Compound & Space group & Functional & Result \\
\hline
Y2AlSn & Amm2 & r2SCAN & states at the Fermi level per eV per atom of its element (Y 4d) 0.97; states at the Fermi level per eV per atom of its element (Al 3p) 0.31; states at the Fermi level per eV per atom of its element (Sn 5s) 0.006; states at the Fermi level per eV per atom of its element (Sn 5p) 0.16 \\
NaCo2As3O10 & P-1 & r2SCAN+U & elastic constant (C44) 33.1 GPa; elastic constant (C55) 38.7 GPa; elastic constant (C66) 31.1 GPa; elastic constant (C14) -1.5 GPa; elastic constant (C15) 8.0 GPa; elastic constant (C16) 4.0 GPa \\